First-principles data

Mg on Al's site next to Y on Al's site in alpha-Al2O3 (R-3c) (charge 0, spin 1/2, about C1 symmetry, nucleus: O with 4 Al at 1.86 to 1.99 Å, 2.55 Å from the atom with the most spin) was studied in DD-PBE0 on HSE06 geometries, where its ¹⁷O Fermi contact term equals -7.07 MHz, its ¹⁷O anisotropic hfi parameter (A∥ − a)/2 equals -7.57 MHz, its eQV_zz/h at the ¹⁷O nucleus equals 1.98 MHz and its net unpaired spin inside the atomic Voronoi polyhedron equals 0.040 electrons.
Within r2SCAN on HSE06 geometries, the Ti–Mg complex (Ti_Hf–Mg_Hf) in o-HfO2 (Pca2_1, orthorhombic) (charge -1, spin 1/2, about C1 symmetry, nucleus: O with 2 Hf at 2.00 to 2.08 Å and 1 Mg at 2.14 Å, 2.66 Å from the atom with the most spin) (remark: this charge is never the stable one; the electron may be partly the host's own; in a test radical the isotropic part was over 25% off the all-electron value) is found to have a ¹⁷O Fermi contact term of -11.1 MHz and a ¹⁷O anisotropic hfi parameter (A∥ − a)/2 of -11.0 MHz.
The Al–Al complex (Al_Y–Al_Y) in cubic Y2O3 (Ia-3, cubic) (charge -1, spin 1/2, on the Y site with 6 O at a mean 2.28 Å and the Y site with 6 O at a mean 2.28 Å, about C1 symmetry, nucleus: O with 4 Y at 2.23 to 2.35 Å, 4.47 Å from the atom with the most spin) was studied in r2SCAN on HSE06 geometries (remark: in a test radical the isotropic part was over 25% off the all-electron value), where its ¹⁷O Fermi contact term equals -17.5 MHz and its ¹⁷O anisotropic hfi parameter (A∥ − a)/2 equals -3.98 MHz.
Within HSE, the W–La complex (W_Hf–La_Zr) in HfZrO4 (Pc, monoclinic) (polar orthorhombic phase, Hf and Zr in alternate (001) planes, charge -3, spin 1, about C1 symmetry, nucleus: O with 1 Hf at 2.06 Å, 1 W at 2.11 Å, 1 Zr at 2.12 Å and 1 La at 2.65 Å, 2.11 Å from the atom with the most spin) is found to have a ¹⁷O Fermi contact term of 1.74 MHz, a ¹⁷O anisotropic hfi parameter (A∥ − a)/2 of 2.82 MHz, an eQV_zz/h at the ¹⁷O nucleus of -2.45 MHz, an EFG asymmetry (Vxx − Vyy)/Vzz of 0.80, a net unpaired spin inside the atomic Voronoi polyhedron of 0.079 electrons and a p-orbital spin population in the atom's PAW sphere of 0.018 electrons.
Within r2SCAN on HSE06 geometries, the N–N complex (N_O–N_O) in monoclinic ZrO2 (P2_1/c, monoclinic) (charge +3, spin 1/2, on the O site with 3 Zr at a mean 2.09 Å and the O site with 3 Zr at a mean 2.09 Å, about C1 symmetry, nucleus: O with 4 Zr at 2.15 to 2.26 Å, 2.63 Å from the atom with the most spin) (remark: in a test radical the isotropic part was over 25% off the all-electron value) is found to have a ¹⁷O Fermi contact term of -3.35 MHz and a ¹⁷O anisotropic hfi parameter (A∥ − a)/2 of -1.36 MHz.
Co substituting for Ti in anatase TiO2 (I4_1/amd, tetragonal) (charge -2, spin 3/2, about C2 symmetry, nucleus: O with 2 Ti at 1.83 to 1.91 Å and 1 Co at 2.03 Å, 2.03 Å from the atom with the most spin, mean of 2 alike) was studied in HSE, where its ¹⁷O Fermi contact term equals -15.4 MHz, its ¹⁷O anisotropic hfi parameter (A∥ − a)/2 equals -1.78 MHz, its eQV_zz/h at the ¹⁷O nucleus equals -0.94 MHz, its EFG asymmetry (Vxx − Vyy)/Vzz equals 0.17, its net unpaired spin inside the atomic Voronoi polyhedron equals 0.027 electrons and its atomic s spin population ρs (PAW sphere) equals 0.005 electrons.
The O–Ga complex (O_i–Ga_In) in bixbyite In2O3 (Ia-3, cubic) (charge +1, spin 1/2, on the In site with 6 O at a mean 2.19 Å, about C1 symmetry, nucleus: O with 1 Ga at 1.96 Å and 3 In at 2.18 to 2.29 Å, 2.57 Å from the atom with the most spin) was studied in HSE, where its ¹⁷O Fermi contact term equals -5.35 MHz, its ¹⁷O anisotropic hfi parameter (A∥ − a)/2 equals -4.61 MHz, its net unpaired spin inside the atomic Voronoi polyhedron equals 0.024 electrons, its atomic s spin population ρs (PAW sphere) equals 0.001 electrons and its p-orbital spin population in the atom's PAW sphere equals 0.022 electrons.
Ir substituting for Ti in tetragonal SrTiO3 (I4/mcm, tetragonal) (charge +1, spin 1, about C1 symmetry, nucleus: O with 1 Ti at 1.94 Å, 1 Ir at 1.98 Å and 2 Sr at 2.68 to 2.69 Å, 1.98 Å from the atom with the most spin) was studied in PBEsol on HSE06 geometries (remark: some of the distortion may be the host's own), where its ¹⁷O Fermi contact term equals -0.25 MHz, its ¹⁷O anisotropic hfi parameter (A∥ − a)/2 equals -3.75 MHz, its eQV_zz/h at the ¹⁷O nucleus equals -4.96 MHz and its net unpaired spin inside the atomic Voronoi polyhedron equals 0.053 electrons.